Simulation summary

When IrSbTe in P2$_{1}$3 is calculated with r2SCAN meta-GGA, the pressure derivative of the band gap is -16.5 meV/GPa, the calculated derivative of the band gap with respect to ln V is 2.21 eV, the calculated dE_g^dir/d ln V is 0.43 eV and the bulk modulus under hydrostatic loading is 134 GPa.